Simulation summary

With r²SCAN+rVV10, we obtain for AlGaPN in I-4m2 (remark: doubtful: the cell and its end members may not have kept one structure) an energy of mixing from Ga2PN and Al2PN in the P4/mmm structure of 14.2 meV/atom.